Calculated properties

When HgSnSeTe (Ima2) is calculated with PBE, the heat of formation is -0.11 eV per atom.